DFT results

Compound  Space group  Method  Result
RhAl  P2/m  r2SCAN meta-GGA  electron-phonon coupling constant λ 0.398; electrons' mean free path at 300 K 7.025 nm
BaMg2CdGa  No. 107  r²SCAN+D3(BJ)-ATM  density of states within about 0.2 eV of the Fermi level 0.558 states/eV per atom
MgZnS2  No. 26  PBEsol+D3(BJ)  calculated band gap 2.59 eV
Al4B2N4AsP  No. 8  TASK  mean electron mass 0.32 m_e